DFT results

At the r²SCAN level, BeMg4Se3Te2 in Imm2, #44 (remark: doubtful) shows a hole conductivity effective mass (directional harmonic mean) of 0.798 m₀.
At the EAM (force field) level, Co4PtTi in F-43m, #216 shows a shear modulus (VRH average) of 74.65 GPa, an isotropic Young's modulus in the Voigt–Reuss–Hill (VRH) scheme of 199.7 GPa, a C11 of 282.5 GPa, a C12 of 166.4 GPa, a C44 of 88.36 GPa and a Poisson's ratio (Hill) of 0.338.
According to r²SCAN, Pb2BiTaO6 in P4/mmm (at 8 GPa) has a cell volume per atom of 14 A^3/atom.
At the LDA level, HNaSe in P4/nmm, #129 shows an E_form of -0.6 eV/atom. Experiment gives HNaSe (II, R-3m) a formation enthalpy of -27.8 kcal/mol.
At the SCAN+rVV10 level, cubic Cl3KMn (-2% biaxial strain in the (111) plane) shows a net magnetization of 0.0 μB per atom.
According to r²SCAN, BiO7Y3 in Cmcm, #63 has a hole conductivity effective mass (directional harmonic mean) of 1.522 m₀.
According to EAM (force field), MoAu3 in R-3m has a cell volume per atom of 17 A^3/atom.
According to LDA, C9H5F3MoO3 in P1, #1 (at 4 GPa) (remark: doubtful) has an electron effective mass of 7.24 m₀.
According to LDA, AuGaSe2 in R-3m has a cell volume per atom of 23 A^3/atom.
At the r²SCAN+SOC level, AlGa2N3Ti6 in C2/m, #12 (remark: doubtful: it includes the strain energy of another functional's geometry) shows an E_form of -1.3 eV/atom.
According to r²SCAN, Cu3MoNi3Ru in Cm, #8 has an E_form of 0.2 eV/atom.
According to LDA, zinc-blende GaSb in F-43m, #216 (-2.4% biaxial strain in the (001) plane, other dimensions held) has a lowest optical-branch frequency at the BZ center (negative for an imaginary mode) of 245.0 cm⁻¹.
At the r²SCAN level, C10H6S2 in P-1 (at 0.5 GPa) shows a computed E_gap of 2.6 eV.
At the AM05 level, Au2Cu2La in I4/mmm, #139 shows a cell volume per atom of 19 A^3/atom.
According to LDA, FeO6Sc3 in R-3, #148 (remark: not the ground state) has a net magnetization of 0.5 μB per atom.
At the rVV10 level, C7H3F2N in P21/m, #11 (at 1.5 GPa) (remark: doubtful) shows a hole conductivity effective mass (directional harmonic mean) of 2.580 m₀.